{"compound": "3C-SiC", "space_group": "F-43m", "system": "N at an interstitial site, charge state +1, 2 unpaired electrons, free-carrier scattering neglected, defect concentration 1 × 10²⁰ cm⁻³", "method": "HSE06 (partly with r²SCAN force constants) + T-matrix and Boltzmann transport", "remark": "the same calculation in r2SCAN missed its lab check on dopants that give free carriers; the defect's scattering is probably a little low; leaves out scattering by the defect's spin or reorientation; may not be converged in the phonon mesh; from a small supercell, whose images affect the defect strongly", "lattice thermal conductivity at 200 K [W/(m K)]": 397, "lattice thermal conductivity at 400 K [W/(m K)]": 208, "lattice thermal conductivity at 600 K [W/(m K)]": 146}
{"compound": "monoclinic ZrO2", "space_group": "P21/c", "system": "N on O's site next to interstitial F, charge -1, spin 1/2, on the O site with 3 Zr at a mean 2.09 Å, about C1 symmetry, nucleus: O with 3 Zr at 2.05 to 2.11 Å, 2.45 Å from the atom with the most spin", "method": "HSE06 hybrid DFT", "remark": "this charge is never the stable one; the sign means little, as η is near 1", "quadrupole coupling eQVzz/h of ¹⁷O [MHz]": 0.66, "field-gradient asymmetry η": 0.92}
{"compound": "AsH3 adsorbed on aminated monoclinic HfO2(001), with 3.8 bridging NH2 and 3.8 bridging OH per nm²", "system": "coverage 0.95 per nm², intact", "method": "ωB97M-V//r²SCAN+rVV10", "remark": "not checked against measurements; the surface is metastable, as it has a lower form", "adsorption energy (negative if bound) [eV]": -0.48}
{"compound": "theta-Al2O3", "system": "Hf on the Al site, charge 0, spin 1/2, on the Al site with 6 O at a mean 1.93 Å, about Cs symmetry, nucleus: Hf with 6 O at 2.04 to 2.25 Å, part of the defect and with the most spin", "method": "HSE06 hybrid DFT", "remark": "hardly checked against measurements for such a metal; the orbital term is left out, and may be large; the isotropic part lacks core polarization", "principal ¹⁷⁷Hf hyperfine value (smallest in size) [MHz]": 205, "principal ¹⁷⁷Hf hyperfine value (middle in size) [MHz]": 231, "principal ¹⁷⁷Hf hyperfine value (largest in size) [MHz]": 246}